[r2SCAN with independent particles and HSE06's gap, at long wavelengths] AlCdCuTe₃ (space group Cc): long-wave birefringence by independent particles = 0.047, long-wave refractive index by independent particles = 2.79
[r2SCAN+U with independent particles and r2SCAN+U's gap, at long wavelengths] V3O7 (space group C2/c): long-wave birefringence by independent particles = 0.098, long-wave refractive index by independent particles = 2.47